CaPt2GaSn (P4/nmm)
functional: r²SCAN+SOC
calculated band gap Eg: 0.00 eV

orthorhombic Sc4ZrN5 (Immm)
functional: r²SCAN
density of states N(E) averaged over approximately EF ± 0.2 eV: 0.141 states/eV per atom

orthorhombic IrFe3Ru5 (Imm2)
functional: GGA-PBEsol
Fe–neighbour distance averaged over the 12 closest atoms: 2.611 angstrom

monoclinic BiTeSe4 (P2/m)
functional: rVV10
density of states N(E) averaged over approximately EF ± 0.2 eV: 0.556 states/eV per atom

trigonal K2PbSnAs2 (P3m1), neutral K vacancy (3-fold site), 24-atom cell
functional: r²SCAN+rVV10
remark: doubtful
M_tot per cell: 0.000 Bohr magnetons
maximum local spin moment: 0.000 Bohr magnetons

cubic Sr3Nb4O12 (Im-3), Hf-for-Nb substitution, 1 in 8
functional: r²SCAN
ΔE_sub: -2.33 eV

hexagonal Zr3RhGa5(10-10) (P-62m), 22.9 Å film
functional: GGA-PBEsol
calculated band gap Eg: 0.00 eV

ordered W0.5Mo0.5Te2, Ta-for-W substitution in a sheet, 1 in 6
functional: r²SCAN
remark: doubtful
ΔE_sub: -0.86 eV

orthorhombic Pd5Sn(010) (Cmmm), 11.4 Å film
functional: rev-vdW-DF2
work function Φ: 5.22 eV

monoclinic TcCl3 (C2/m)
functional: DFT-LDA
density of states N(E) averaged over approximately EF ± 0.2 eV: 1.047 states/eV per atom

Ba3SrNb2O9 (P-3m1), Au substituting for Nb, 1 in 4
functional: HSE
remark: doubtful: two programs disagree under PBEsol
ΔE_sub: 11.53 eV

triclinic Ta3WTi2C6 (P-1), neutral W-on-Ti antisite, 24-atom cell, from the pure elements
functional: N12
remark: doubtful: it includes the strain energy of another functional's geometry
ΔEf: 1.86 eV